{"formula": "a-SiO2, surface OH number density = 4.1 per nm²", "case": "etch step (*O)2SiF2 + HF(g) → (*O)SiF3 + *OH (HF breaking the Si-O back bond, with a neighbouring group of the surface as the proton's relay; once the site has reacted with 1 HF), starting geometry around one Si atom: Si-F bonds of 1.57 and 1.58 Å, Si-O bonds of 1.59 and 1.61 Å, in a cell of 1.45 nm²", "xc": "r2SCAN+rVV10", "remark": "one patch of a glass that a learned potential made; one site of one small amorphous model; the surface is metastable, as it has a lower form", "bond length of the newly formed Si–F bond in the product state [Å]": 1.57, "length of the new O-H bond in the product (shorter of two) [Å]": 0.96, "length of the new O-H bond in the product (longer of two) [Å]": 0.96}
{"formula": "Si(100)-(2×1) surface with every surface dimer terminated by one F per atom", "case": "etch step (*Si)GeF3 + F2(g) → *SiF + GeF4(g) (F2 breaking the last Ge-Si back bond; once the site has reacted with 2 F2; Ge in place of the reacting Si atom), surface unit cell of 1.18 nm²", "xc": "r2SCAN+rVV10", "bond length of the newly formed Si–F bond in the product state [Å]": 1.61}
{"formula": "β-Si3N4(0001) with 6.0 NH2 and 6.0 NH per nm²", "case": "etch step (*N)2(*NH)Si(OCH3) + HF(g) → (*N)2SiF(OCH3)···*NH2 (HF adding across the Si-N back bond (to *NH)), 1.50 nm² cell", "xc": "r2SCAN+rVV10", "d(Si–F) of the new bond in the product [Å]": 1.74, "d(N–H) of the new bond in the product [Å]": 1.04}